{"formula": "N diffusion along the Σ13 (31-40)[0001] symmetric tilt grain boundary in hcp Ru", "xc": "RPBE", "remark": "the same calculation in r2SCAN missed its lab check", "energy change on segregation from the lowest-energy site in bulk Ru (negative if energetically favourable) [eV]": -1.39}